First-principles data

PBEsol gives the (10-11) surface of Cu$_2$NiCo$_2$ (R-3m, #166) (6.4 Å thick film) a work function of 4.7 eV.